Simulation summary

compound  system  method  remark  atomic magnetic moment of Be at a local energy minimum [Bohr magnetons]  d_min(Be–X) at rest, X = any neighbouring atom [Å]
single interstitial Be atom in a-W2N  largest interstitial voids as initial sites, relaxed, arithmetic mean over sites  r²SCAN  a learned potential made the glass  0.0  1.67